Computed values

[r2SCAN] diamond cubic Si in Fd3̄m, No. 227, nearest-neighbor N_Si–Sn_Si pair, total magnetic moment 1 μB for q = 0 and 0 μB for q = -1: mass-weighted displacement ΔQ between charge states 0 and -1 = 2.24 amu^½ Å, maximum atomic displacement between charge states 0 and -1 = 0.31 Å
[HSE06] ScAl7N8 in Cm, Si on Al's site, an ordered alloy, on the 4b site with 4 N neighbours at a mean 1.89 Å (remark: a lower state may be missing; a charge may not be stable; a further charge may be stable; this method missed its lab check): lowest stable charge state = -1 e
[B3LYP-D4/C-PCM] reaction of the F⁻ anion with Si(OSiH₃)F₂–OSiH₃ (model compound for SiO₂) that cleaves the Si–O linkage in water, no additional explicit waters, 1 M etchant, associative pathway (remark: this method missed its lab check; rough, as its top isn't a saddle; with so few waters the barrier may be far off): free-energy increase ΔG at 25 °C between the two states identified by ωB97M-V as setting the barrier = 121.9 kJ/mol
[r2SCAN] Au on Si's site with added H near the interface of SiO2 on Si0.75Ge0.25(001) strained to Si, in the Si₀.₇₅Ge₀.₂₅, 3.6 Å away from interface 1 (remark: one site in one model; not checked against measurements): energy of reaction for passivation, with the atomic chemical potential fixed by H₂ molecules and EF at the centre of the Si₀.₇₅Ge₀.₂₅ band gap (negative if energy is released) = 0.34 eV
[PW6B95-D3(BJ)//ωB97X-D3(BJ)] homogeneous gas reaction IrCl(CO)₃ + CH₃ → Ir(CO)₃ + CH₃Cl (abstraction route) (remark: the same calculation in ωB97M-V missed its lab check on transition metals' reaction enthalpies; strong spin-orbit coupling is left out): molar reaction enthalpy ΔrH at T = 298 K = 28.3 kJ/mol
[r2SCAN+rVV10] vitreous GeO₂, reaction Ge-O + NH3 → Ge-NH2 + H-O of one molecule with one Ge-O bond, bond length 1.76 Å at the one typical bond chosen, Ge–O bonds of the attacked Ge 1.74, 1.75, 1.76, 1.77 Å, leaving O with 2 Ge neighbours at an angle of 126° to the bond (remark: a learned potential made the glass; other bonds change too): ZPE(pre-reaction complex) − ZPE(free molecule) − ZPE(empty glass) = 0.13 eV
[r2SCAN-D4/SMD//B3LYP-D4] HF + SiF₃(CH₂Cl) → CH₃Cl + SiF₄ (in water), undissociated solutes at 1 mol L⁻¹ in pure water, no explicit solvent molecules (remark: checked against only a few measurements; the continuum hydrates HF too weakly): ΔrG(25 °C) = -130.0 kJ/mol
[r2SCAN on HSE06 geometries] C-type Y₂O₃, nearest-neighbor F_O–Zr_Y pair, charge +1, spin 1/2, on the Y site with 6 O at a mean 2.28 Å, about C1 symmetry, nucleus: O with 1 Zr at 2.06 Å and 3 Y at 2.27 to 2.33 Å, 2.06 Å from the atom with the most spin (remark: in a test radical the isotropic part was over 25% off the all-electron value): isotropic part of the ¹⁷O hyperfine tensor = -15.2 MHz, axial component of the ¹⁷O hyperfine tensor, (A∥ − A_iso)/2 = -6.21 MHz
[r2SCAN on HSE06 geometries] monoclinic HfO₂, nearest-neighbor C_O–Mg_Hf pair, charge 0, spin 1, on the O site with 3 Hf at a mean 2.08 Å, about C1 symmetry, nucleus: O with 3 Hf at 2.13 to 2.18 Å and 1 Mg at 2.29 Å, 2.68 Å from the atom with the most spin (remark: the ground state is unsure): ¹⁷O quadrupole coupling constant = 0.90 MHz, Voronoi atomic spin population ρ = 0.043 electrons
[LAK on r2SCAN geometries] amorphous In2O3, In atom (bonded to 6 O at 2.07 to 2.24 Å), defect-free, quenched sample 7 (remark: such values missed their lab check, which had only other elements; a learned potential made the glass): ¹¹⁵In quadrupole coupling C_Q (eQV_zz/h) = 144 MHz
[RPBE//rev-vdW-DF2] formation of CH₂OH* and H* from CH₃OH* on the Ir(111) slab with Cp preadsorbed at a surface density of 1.9 nm⁻², cell cross-section 1.61 nm^2 (remark: not checked against measurements; the layer has a lower arrangement that the search missed): reaction energy relative to isolated adsorbed species, without coadsorbate interactions = 0.25 eV
[RPBE] Sc diffusion along the Σ5 (310)[001] symmetric tilt grain boundary in fcc Rh (remark: the same calculation in r2SCAN missed its lab check): migration energy of the substitutional scandium–rhodium vacancy complex along [001] = 1.41 eV, migration energy of the substitutional scandium–rhodium vacancy complex along [13̄0] = 1.47 eV
[r2SCAN] InP in F4̄3m, No. 216, Bi on P's site at the P core of the 30° Shockley partial, Burgers vector 1/6⟨112⟩, line along ⟨110⟩, glide plane (111), core structure: glide set, with its core atoms paired along the line, one defect per 16.7 Å of line: nearest-neighbour distance of Bi in the bulk, charge state 0 = 2.80 Å, net charge on the bismuth atom from Löwdin population analysis, for the bulk defect with total charge 0 = -0.04 e, bulk defect relaxation volume (q = 0) = 20.3 Å^3
[r2SCAN] amorphous oxide of In and Ga in the atomic ratio 2:1, H on metal at an O vacancy holding one H (charge +1) (remark: such values missed their lab check, which had only other elements; a learned potential made the glass; some sites aren't minima in HSE06; some sites include a lasting rearrangement of the glass): ²H NQCC magnitude abs(C_Q), averaged over the 5 sites where it is bonded to 3 In = 0.036 MHz, average absolute quadrupolar coupling constant C_Q of H-2, 8 sites bonded to 1 In and 1 Ga = 0.062 MHz
[rev-vdW-DF2] ZnO(101̄0)-supported Mg_2 (clean surface, wurtzite phase), minimum-energy configuration found, non-reacted with the surface (remark: the same calculation in r2SCAN+rVV10 missed its lab check; rests on an intact structure that is metastable against reacting with the surface): cluster binding energy per atom vs. separated adatoms on the surface (positive = bound) = 0.01 eV, binding energy of one atom to the rest of the adsorbed cluster, relative to an isolated adatom (positive if bound) = 0.03 eV, energy per atom relative to the bulk metal = -0.60 eV, Eb/n relative to isolated gas-phase atoms (positive = bound) = 1.97 eV
[RPBE on rescaled r2SCAN geometries] Mo₃Si in Pm3̄n, No. 223, free-standing 0.59 nm diameter [111] nanowire, 16 atoms per unit cell, composition Mo₁₂Si₄ (remark: functionals differ widely on its moments): highest atom-resolved magnetic moment = 0.18 μB, minimum local magnetic moment (negative if antiparallel to the largest) = -0.18 μB, summed site magnetic moments Σm_i per 16-atom cell = 0.06 μB